First-principles data

At the r²SCAN level, an O atom (bonded to 3 In and 1 Zn at 1.94 to 2.27 Å) in amorphous InGaZnO4 of low density (5.53 g/cm³) (defect-free, quenched sample 8) (remark: such values missed their lab check; a learned potential made the glass) shows a quadrupole coupling C_Q of ¹⁷O of 3.12 MHz and a field-gradient asymmetry η of 0.43.